ωB97M-V/SMD//B3LYP-D4 predicts that the transition state in the aqueous cleavage of the Mo-N bond of MoO2(OH)-NHMoO2OH (a cluster model of the oxidised surface of a nitride of Mo) by acid hydrolysis with H3O⁺ (3 further explicit waters, etchant at 1 mol/L, hydrolysis; at this point: Mo-N breaks) has a Mo-N Wiberg bond order (bond to the leaving group) of 0.08, a net atomic charge of the molybdenum centre from intrinsic atomic orbitals of 1.95 e and a q_IAO(leaving N) of -0.91 e.